Computed values

Calculations on the (001) surface of YCo2In (Pmma) (7.1 Å film) with HISS (remark: doubtful) yield a workfunction of 4.06 eV.

Calculations on the (100) Pd7Fe5 surface (C2/m) (t_film = 6.6 Å) with r2SCAN meta-GGA yield a surface formation energy of 2.16 J/m^2.

With SCAN+rVV10, we obtain for the (11-20) surface of SrHfP2 (R3m) (11.5 Å film) an electron affinity χ of 3.33 eV.

With HISS, we obtain for the (110) ZrHf3C4 surface (P4/mmm) (t_film = 4.6 Å) a theoretical band gap E_g of 0.00 eV.

Calculations on substitutional lead on the tantalum site in TaLaBa2O6 (C2/m) (1 of 4 replaced) with r2SCAN+rVV10 yield a theoretical largest eigenvalue gap in the neighborhood of the Fermi level of 3.211 eV and a theoretical gap between the highest occupied and lowest unoccupied levels of 0.000 eV.

Calculations on substitutional hydrogen on the oxygen site (3-fold site) in YSeO3F (P2_1/c) (1 of 12 replaced) with r2SCAN meta-GGA yield a total magnetization of the cell of 1 Bohr magnetons.

With DFT (PBEsol), we obtain for the (11-20) surface of CdGaAsS (R3m) (12.1 Å film) a surface formation energy of 0.53 J/m^2.

Calculations on Ge3Bi10Se2Te21 (P3) (dopants on mutually distant sites) with HSE06 hybrid DFT (remark: doubtful: it includes the strain energy of another functional's geometry) yield a defect–defect interaction energy (negative if attractive) of -0.177 eV.

With DFT (PBEsol), we obtain for the (110) Rh3MnZr4 surface (P4/mmm) (t_film = 4.6 Å) (remark: doubtful) a near-Fermi-level density of states (DOS, window half-width ≈ 0.2 eV) of 0.883 states/eV per atom.

Calculations on the (100) NbHf4C5 surface (I4/m) (t_film = 14.5 Å) with r2SCAN+SOC yield a workfunction of 3.61 eV.

With SevenNet-l3i5 (machine-learned potential), we obtain for Al3ZnLa3Si2 (P-62m) a lowest zone-center optical phonon frequency (negative if imaginary) of 36.41 1/cm.

With HSE06 hybrid DFT, we obtain for cobalt(II) hexafluoroantimonate (P-1) a theoretical band gap E_g of 4.47 eV.